Simulation summary

wurtzite GaN (P63mc), Al on Ga's site next to Li on Ga's site, charge -1, spin 1/2, about C1 symmetry, nucleus: Ga with 4 N at 1.93 to 1.96 Å, 1.94 Å from the atom with the most spin, the higher in isotropic coupling's size of 2 such
functional: r2SCAN on HSE06 geometries
remark: the isotropic part lacks core polarization; in a test radical the isotropic part was over 25% off the all-electron value
Fermi contact term for ⁶⁹Ga: -92.3 MHz
⁶⁹Ga anisotropic hyperfine parameter b (A∥ = a + 2b): 0.90 MHz

monoclinic gallium oxide, calcium-for-gallium substitution (CaGa), charge +1, spin 1, on the Ga site with 6 O at a mean 2.00 Å, about C1 symmetry, nucleus: Ga with 4 O at 1.81 to 1.91 Å, 1.91 Å from the atom with the most spin
functional: r2SCAN on HSE06 geometries
remark: the isotropic part lacks core polarization; in a test radical the isotropic part was over 25% off the all-electron value
Fermi contact term for ⁶⁹Ga: -37.8 MHz
⁶⁹Ga anisotropic hyperfine parameter b (A∥ = a + 2b): 0.77 MHz

cubic gallium arsenide, vacancy–silicon defect pair (VGa–SiAs), charge -1, spin 1/2, about Cs symmetry, nucleus: Ga with 4 As at 2.45 to 2.48 Å, 6.04 Å from the atom with the most spin, mean of 2 alike
functional: r2SCAN on HSE06 geometries
remark: this charge is never the stable one; the isotropic part lacks core polarization; in a test radical the isotropic part was over 25% off the all-electron value
Fermi contact term for ⁶⁹Ga: 66.2 MHz
⁶⁹Ga anisotropic hyperfine parameter b (A∥ = a + 2b): 4.94 MHz